ωB97X-D3(BJ) predicts that the transition state of the gas-phase abstraction CuCl + GeH3 → Cu + GeH3Cl (doublet path) has a length of the breaking Cu–Cl bond of 2.28 Å, a Mayer bond order for the Cu-Cl bond being cleaved of 0.51, an interatomic distance R(Ge-Cl) of the incipient bond of 2.41 Å and a Mayer bond order of the forming Ge-Cl bond of 0.56.